Calculated properties

Crystal & Case & Theory & Remark & O-W ICOHP (avg.), added O attached to 3 W [eV] & avg. O-W bond order from ICOBI, added O on 3 W \\
\hline
O-covered W(110) at a coverage of 10.6 O atoms/nm², starting from the clean surface & lateral cell area of 0.85 nm² & r2SCAN+rVV10 & from a provisional projection & -4.13 & 0.51 \\